{"formula": "Ruddlesden–Popper Ba3Zr2O7", "xc": "r2SCAN", "compression modulus [GPa]": 130}
{"formula": "Ba6ZrS8", "sg": "Fm-3m", "xc": "r2SCAN", "compression modulus [GPa]": 43}
{"formula": "CaAuGa", "sg": "Pnma", "xc": "r2SCAN", "compression modulus [GPa]": 72}
{"formula": "orthorhombic Hg1 La2 O4", "sg": "Pnma, no. 62", "xc": "r2SCAN", "compression modulus [GPa]": 97}
{"formula": "cubic Ca3 I3 Sb1", "sg": "I4132, no. 214", "xc": "r²SCAN+rVV10", "compression modulus [GPa]": 23}
{"formula": "Cd2Ge2As3N", "sg": "C2", "xc": "r2SCAN", "compression modulus [GPa]": 74}
{"formula": "tetragonal C1 Cr2 Si2 Tb1", "sg": "P4/mmm, no. 123", "xc": "r2SCAN", "compression modulus [GPa]": 156}
{"formula": "orthorhombic C1 Ga1 Nb3", "sg": "Cmcm, no. 63", "xc": "r2SCAN", "compression modulus [GPa]": 209}
{"formula": "orthorhombic Co6 Ga1 Mn5", "sg": "Cmmm, no. 65", "xc": "r2SCAN", "compression modulus [GPa]": 202}
{"formula": "Ga8BiAs7", "sg": "F-43m", "xc": "r2SCAN", "compression modulus [GPa]": 67}
{"formula": "weberite-type Y3TaO7", "sg": "C2221, no. 20", "xc": "r2SCAN", "compression modulus [GPa]": 148}
{"formula": "ScCu2Al", "sg": "Fm-3m", "xc": "r2SCAN", "compression modulus [GPa]": 119}